Q: What does LAK on r2SCAN geometries give for an O atom (neighbours Ga at 1.85 Å (which has 2 O), Zn at 1.96 Å (4 O), Zn at 2.02 Å (4 O); 3.02 Å from the defect) at an O vacancy holding one H (charge 0; as H on metal; the missing O was bonded to 2 Ga and 1 Zn; nearest metals Zn at 1.7 Å, Ga at 2.1 Å, Ga at 2.5 Å, Ga at 3.0 Å and Ga at 3.2 Å) in a-Ga-Zn-O (cation ratio Ga:Zn = 2:1) (remark: not checked against measurements; a learned potential made the glass; it may ionize in a larger cell; this form is never the stable one in HSE06)?
A: The ¹⁷O a_iso is -83.0 MHz, the principal value of A(¹⁷O) with the smallest magnitude is -68.0 MHz, the intermediate-magnitude principal value of the ¹⁷O hyperfine tensor is -68.0 MHz and the ¹⁷O hyperfine tensor eigenvalue of greatest magnitude is -114 MHz.